Formula	Symmetry	Method	Total magnetic moment per atom [Bohr magnetons per atom]
PuCoC2 (plutonium cobalt carbide)	Amm2, orthorhombic	HSEsol	1.25